{"compound": "RbSiH2", "space_group": "C2", "system": "(100) biaxial strain, ε = +2%", "method": "HSE03", "calculated minimum direct energy gap [eV]": 2.801}
{"compound": "V3Mo2Rh", "space_group": "P4/mmm", "method": "DFT (PBEsol)", "N(E) within ~0.2 eV of EF [states/eV per atom]": 0.829, "Voigt–Reuss–Hill shear modulus [GPa]": 70.42, "Hill-averaged Young's modulus [GPa]": 192.7, "elastic constant C11 [GPa]": 393.8, "elastic constant C12 [GPa]": 187.7, "elastic constant C13 [GPa]": 151.6}